DFT results

beta-PbO in Pbcm, S on O's site; DD-RSH-CAM (remark: further charges may be stable); transition level ε(4+/2+) measured from the VBM: 0.90 eV; transition level ε(4+/2+) measured down from the CBM: 2.49 eV; transition level ε(2+/0) measured from the VBM: 1.41 eV; transition level ε(2+/0) measured down from the CBM: 1.98 eV
tetragonal zirconium dioxide, Si_{Zr} center; DD-RSH-CAM; transition level ε(4+/3+) measured from the VBM: 1.84 eV; transition level ε(4+/3+) measured down from the CBM: 4.82 eV; transition level ε(0/2−) measured from the VBM: 6.25 eV; transition level ε(0/2−) measured down from the CBM: 0.41 eV
TbErAg2Se4 in Cmm2, F on Se's site, site 4d at 0.2 0 0.72; HSE06 hybrid DFT (remark: further charges may be stable; 4f levels left out); transition level ε(+/−) measured from the VBM: 1.79 eV; transition level ε(+/−) measured down from the CBM: 0.04 eV
cadmium beryllium sulfide (CdBeS2) in Pna21, No. 33, Li_{Be} center; HSE06 hybrid DFT (remark: further charges may be stable); transition level ε(+/−) measured from the VBM: 0.46 eV; transition level ε(+/−) measured down from the CBM: 3.14 eV
copper gold gallium oxide (CuAuGa2O4) in P-6m2, No. 187, Cr_{Cu} center; HSE06 hybrid DFT; transition level ε(+/0) measured from the VBM: 0.68 eV; transition level ε(+/0) measured down from the CBM: 0.81 eV
barium strontium oxide (BaSr2O3) in P-3m1, No. 164, O_{i} center; HSE06 hybrid DFT (remark: further charges may be stable); transition level ε(0/2−) measured from the VBM: 2.75 eV; transition level ε(0/2−) measured down from the CBM: 1.41 eV
lutetium hafnium oxide (Lu4Hf3O12) in P-1, No. 2, Nb_{Hf} center, site 1a at 0 0 0; DD-RSH-CAM; transition level ε(+/0) measured from the VBM: 4.57 eV; transition level ε(+/0) measured down from the CBM: 2.87 eV; transition level ε(0/−) measured from the VBM: 5.71 eV; transition level ε(0/−) measured down from the CBM: 1.73 eV; transition level ε(−/3−) measured from the VBM: 6.50 eV; transition level ε(−/3−) measured down from the CBM: 0.94 eV
Mg3ZnO4 in P4/mmm, O vacancy, site 1d at 0.5 0.5 0.5; HSE06 hybrid DFT; transition level ε(2+/+) measured from the VBM: 2.07 eV; transition level ε(2+/+) measured down from the CBM: 2.46 eV; transition level ε(+/0) measured from the VBM: 2.33 eV; transition level ε(+/0) measured down from the CBM: 2.20 eV